KAgSe [P4/nmm], (100) surface, 13.3 Å film by hybrid DFT (HSE06) -> surface energy 0.33 J/m2
intermetallic FeCo₂Pt [I4̄m2, #119], (1 0 0) slab, thickness t = 3.6 Å by BEEF-vdW (remark: doubtful: it includes the strain energy of another functional's geometry) -> surface energy 2.21 J/m2
intermetallic YRhPdZn [F4̄3m, #216], (1 1 0) slab, thickness t = 6.8 Å by SevenNet-l3i5 (machine-learned potential) -> surface energy 0.74 J/m2
Fr₅HF₄ [I4/m, #87], (1 0 0) slab, thickness t = 9.7 Å by HSE12+SOC (remark: doubtful: it includes the strain energy of another functional's geometry) -> surface energy 0.15 J/m2